Computed values

PBE0-D3(BJ)//ωB97X-D3(BJ) predicts that dissociative ionization of gaseous WCl(NH2) to WCl⁺ + NH2 + 2e⁻ by electron impact (remark: not checked against measurements; a ground state's spin is unsure) has a thermochemical threshold energy at 0 K of 12.09 eV.
rev-vdW-DF2 gives Ir(CH2CCH2)(CO)3* dissociation into Ir(CO)3* and CH2CCH2* on Ir(211) a Ir-C distance in the transition state (breaking bond) of 2.72 Å, a magnitude of the transition state's imaginary frequency (rigid slab) of 181 cm-1, a net Bader charge on the adsorbate in the transition state of -0.39 e and a zero-point correction to the forward barrier of -0.03 eV.
r²SCAN+rVV10 gives wurtzite AlN with Mg on 8.33% of the cation sites and Hf on 8.33% of the cation sites ((0001) film at -2% biaxial strain, one quasi-random Al40Mg4Hf4N48 cell) a mean Born effective charge of N (perpendicular to c) of -2.58 e and a mean Born effective charge of N (along c) of -2.74 e.
DFT-HSE06 predicts that an indium vacancy in indium gallium zinc oxide InGaZnO4 in P2/m, No. 10 (ordered cations, ground-state configuration in each charge state) (remark: a doubtful state; the supercell may bias an open shell's anisotropy; not checked against measurements) has a slope of the formation energy with tensile biaxial strain in the (001) plane (charge 0) of 75 meV/% and a slope of the formation energy with tensile strain under uniaxial stress along [100] (charge 0) of 26 meV/%.
PBEsol ΔSCF on r²SCAN+rVV10 geometries gives an O atom (in OH; bonded to H, and to Ta of the surface) of reacted acetic acid (split into C2H3O (on Ta) and OH (on Ta)) on bare cubic TaN(100), distorted (coverage 0.65 per nm²) (remark: its lab check passed, but had no case like this; the thin slab distorts; the surface is metastable, as it has a lower form; the slab is probably too thin, so it may be 0.4 eV off; other products may be lower) a core-level O 1s binding energy (from the Fermi level, calibrated to one measured line) of 531.36 eV.
r²SCAN+rVV10 gives the reaction Si-O + H2 → Si-H + H-O of one molecule with one Si-O bond in Si27C18O45H54 supercell representing low-k OSG (SiCOH) with 2 terminal methyls per 3 Si (at one 1.63 Å bond picked for a low product, with the attacked Si bonded to 3 O and 1 C, and the leaving O to 2 Si at an angle of 140° to the bond, with the molecule beside it, before it reacts) (remark: the glass is a bond-switching model) a distance from the attacked Si to the leaving O of 1.63 Å, a distance from the attacked Si to the molecule's attacking H of 4.32 Å, a distance from the molecule's attacking H to the transferred H of 0.75 Å and a distance from the leaving O to the transferred H of 4.89 Å.
r²SCAN on HSE06 geometries predicts that a vacancy of O next to a vacancy of Zr in monoclinic ZrO2 in P21/c (charge -3, spin 1/2, on the O site with 3 Zr at a mean 2.09 Å, about C1 symmetry, nucleus: Zr with 6 O at 2.04 to 2.26 Å, with the most spin) (remark: not checked against measurements) has a quadrupole coupling eQVzz/h of ⁹¹Zr of -50.3 MHz.
RPBE predicts that a vacant Si site at the Ca-terminated (110) facet of CaSi (structure type CrB) (bulk-terminated, minimum-surface-energy termination) (remark: not checked against measurements; its lowest form is Ca vacancy plus Ca on Si's site; uses lower magnetic states in which it wasn't relaxed; this ideal face wouldn't be stable in equilibrium) has an effective formation energy (against the bulk, stoichiometric crystal at 300 °C) of 0.25 eV.